* amorphous InGaZnO4 of low density (4.75 g/cm³), Zn atom (bonded to 4 O; 3.96 Å from the defect) at an O vacancy holding one H (charge +1; as H on metal; the missing O was bonded to 2 In and 1 Zn; nearest metals In at 1.7 Å, In at 2.4 Å, Ga at 3.1 Å, Zn at 3.3 Å and In at 3.6 Å): HSE06 on r²SCAN geometries (remark: such values missed their lab check; a learned potential made the glass) quadrupole coupling C_Q of ⁶⁷Zn 33.8 MHz